Calculated properties

## amorphous SiO2 surface with an OH density of 4.1 nm⁻², MoOCl4 adsorbed on a full inhibitor layer of acetic acid (bound by AcOH + OH* → C2H3O2* + H2O; 3.4 per nm²), lateral cell area 1.45 nm², under 10 Pa of gas
transition-state theory on r2SCAN+rVV10 results
remark: not checked against measurements; one patch of a glass that a learned potential made; the slab has a lower form; with estimated vibrations
base-10 logarithm of the equilibrium fractional coverage of the intact adsorbate at 400 °C, without reactions: -6.1